DFT results

- monoclinic Li4AgCl5 [C2/m]: r2SCAN meta-GGA ΔEf -1.77 eV per atom
- tetragonal CuZn2AlTe4 [I-42m]: r2SCAN+rVV10 ΔEf -0.47 eV per atom
- Engel's salt (KMgH9C2O10): PBE0 ΔEf -1.43 eV per atom
- tetragonal RbKO [P4/nmm]: r2SCAN meta-GGA ΔEf -1.09 eV per atom
- trigonal NiMnS2 [P-3m1]: r2SCAN meta-GGA ΔEf -0.65 eV per atom
- NiF4 [C2/m]: r2SCAN meta-GGA ΔEf -1.52 eV per atom
- hexagonal LaRh3Ir2 [P6/mmm], no spin: r2SCAN meta-GGA ΔEf -0.26 eV per atom
- rhombohedral Ni2TiRuO6 [R3]: r2SCAN meta-GGA ΔEf -1.78 eV per atom
- monoclinic Na2PO3 [C2/m]: r2SCAN meta-GGA ΔEf -2.28 eV per atom
- monoclinic ordered Ba2.5Sr0.5O5C [C2]: r2SCAN meta-GGA ΔEf -2.55 eV per atom
- monoclinic Bi2CoHfO6 [P2_1/c]: r2SCAN meta-GGA ΔEf -1.93 eV per atom
- hexagonal Mn3OsH [P6_3/mmc]: r2SCAN meta-GGA ΔEf -0.03 eV per atom
- trigonal NaAuBe2As2 [P-3m1]: HSEsol ΔEf -0.17 eV per atom
- K2LiLuF6 [Fm-3m]: r2SCAN+rVV10 ΔEf -3.63 eV per atom
- rhombohedral NaEu2SbO6 [R3]: r2SCAN meta-GGA ΔEf -2.41 eV per atom
- MnInCrI6 [P-31c]: r2SCAN+U+rVV10 ΔEf -0.56 eV per atom
- orthorhombic Ba2TaO3(BO3) [Cmc2_1]: r2SCAN meta-GGA ΔEf -3.14 eV per atom
- rhombohedral Li3Cu [R-3m]: r2SCAN meta-GGA ΔEf 0.07 eV per atom
- Nb4Ni3Os9 [P4/mmm]: r2SCAN meta-GGA ΔEf -0.14 eV per atom
- Sn2P2Se6 [P21/c]: r2SCAN meta-GGA ΔEf -0.29 eV per atom
- tetragonal GdScGe [I4/mmm]: r2SCAN meta-GGA ΔEf -0.85 eV per atom
- rhombohedral K6AsI3 [R3]: DFT (PBE) ΔEf -0.98 eV per atom
- orthorhombic FeCrO3 [Cmc2_1]: r2SCAN+U ΔEf -1.99 eV per atom
- orthorhombic ZnFeGaO4 [Imma]: r2SCAN+U ΔEf -1.90 eV per atom